DFT results

| crystal | symmetry | case | method | remark | result |
|---|---|---|---|---|---|
| Al3Ta | I4/mmm | Ta vacancy, D022 structure | r2SCAN | this method missed its lab check on diffusion in compounds | effective formation energy (stoichiometric crystal at 300 °C) 1.41 eV |
| first transition state for W–O bond cleavage in WO<sub>2</sub>(OH)-OWO<sub>2</sub>OH (WO<sub>3</sub> cluster model) by H<sub>3</sub>PO<sub>4</sub> in water | - | 3 further explicit waters, etchant at 1 mol/L, a path on which the metal first binds the new group; at this point: W-O forms | ωB97M-V/SMD//B3LYP-D4 | - | W-O Wiberg bond order (bond to the leaving group) 0.98; intrinsic atomic orbital charge on the central W 2.13 e; intrinsic atomic orbital charge on the leaving O -0.80 e; W-O Wiberg bond order (forming bond) 0.04 |
| (Ta, N) co-doped rutile TiO<sub>2</sub> with 2 Ta replacing Ti and 2 N replacing O in 8 formula units | - | lowest arrangement found, stress-free, space group P1, the ideal rutile cell's axes a ≤ b | PBEsol | not checked against measurements | lattice constant a 4.656 Å; lattice constant b 4.656 Å; lattice constant c 2.983 Å; volume per formula unit 32.32 Å³; largest deviation of a cell angle from 90° 0.1 degrees |
| the gas-phase ion-pair formation e⁻ + PMe2Ph → PMePh⁺ + CH3⁻ + e⁻ | - | - | B2GP-PLYP-D3(BJ)//ωB97X-D3(BJ) | not checked against measurements | thermochemical threshold energy at 0 K 10.06 eV |